Crystal, Symmetry, System, Theory, Result
ordered CdSnAs₀.₅P₁.₅, "C2, No. 5", -, r2SCAN+rVV10, √⟨u²⟩ per Cartesian component for Cd at 298 K 0.126 Å; √⟨u²⟩ per Cartesian component for Sn at 298 K 0.101 Å; √⟨u²⟩ per Cartesian component for As at 298 K 0.105 Å; √⟨u²⟩ per Cartesian component for P at 298 K 0.104 Å
TlYSe2, R-3m, -, r2SCAN+rVV10, mean atomic volume 29 Å^3/atom
Li3DySb2, P-3m1, electrons, HSE06, Seebeck coefficient α for a doping density of 1e+18/cm³ at 600 K -21 μV/K; Seebeck coefficient α for a doping density of 1e+19/cm³ at 600 K -132 μV/K; Seebeck coefficient α for a doping density of 1e+20/cm³ at 600 K -183 μV/K; Seebeck coefficient α for a doping density of 1e+21/cm³ at 600 K -75 μV/K
Ba2OI2, Ibam, at 300 K, r2SCAN+rVV10, intragranular κ_lat along the a axis (grain size 100 nm) 0.55 W/mK; lattice thermal conductivity along the b axis within a single 100 nm grain 0.56 W/mK; κL ∥ c (within one 100 nm grain) 1.4 W/mK